vdW-DF-cx predicts that cubic BaSrScTiO6 [F-43m] (remark: doubtful: the cell and its end members may not have kept one structure) has an energy of mixing from Ba2ScTiO6 and Sr2ScTiO6 in the Fm-3m structure of 5.736 meV/atom.